Computed values

Crystal & System & Method & Remark & Quadrupole coupling C_Q of ⁶⁷Zn [MHz] \\
\hline
amorphous In-Ga-Zn-O (In:Ga:Zn = 1:3:6) & Zn atom (bonded to 4 O; 3.87 Å from the defect) at interstitial H (charge -1; as H on metal; nearest metals Zn at 1.6 Å, Zn at 1.7 Å, Ga at 2.3 Å, Zn at 2.9 Å and Zn at 3.0 Å) & LAK on r2SCAN geometries & such values missed their lab check; a learned potential made the glass; usually not the lowest form at this charge & 19.5 \\